First-principles data

According to rev-vdW-DF2, cyclo[CH2CHCHCHCH2CHCHCH] adsorbed on Rh(111) has a d_min(C–Rh), adsorbate C to surface Rh of 2.13 angstrom and a maximum C–C bond distance in the adsorbate of 1.52 angstrom.